Calculated properties

* Cu substituting for Sc at the Σ5 (210)[001] symmetric tilt grain boundary in L12 Al3Sc, 0.89 solute atoms per nm²: RPBE (remark: not checked against measurements) segregation energy from the same sort of site in bulk Al3Sc (negative if bound) (most stable site) -1.01 eV